DFT results

Formula; Case; Method; Remark; Average Z*_Born(Sr) [e]; Average Z*_Born(Hf) [e]; Average Z*_Born(Zr) [e]; Average Z*_Born(O) [e]
Sr-substituted m-phase Hf0.5Zr0.5O2 (P21/c) with a Sr cation fraction of 6.25% and a compensating O-vacancy fraction of 3.12%; in-plane lattice fixed to the polar phase's (111) plane at 0% biaxial strain, most stable orientation of this phase, one Hf15Zr15Sr2O62 special quasirandom structure; r²SCAN+rVV10; the monoclinic phase is strongly distorted; 2.66; 5.18; 5.22; -2.60